crystal  system  method  lowest Al–hydroxide bond order (Wiberg)  highest Wiberg bond index (WBI) between Al and a hydroxide ligand  minimum Al–water Wiberg bond order  maximum Al–OH₂ Wiberg bond index
[Al(OH)₂(H₂O)₃]⁺ in aqueous solution  trigonal bipyramidal, singlet  ωB97M-V/SMD//B3LYP-D4 with no outer waters  0.64  0.65  0.32  0.37